Simulation summary

When HfZr2N4 (Cm) is calculated with LDA, the average electron effective mass is 0.68 mₑ.

When Rb7LiO4 (P-43m) is calculated with PBEsol, the average electron effective mass is 0.36 mₑ.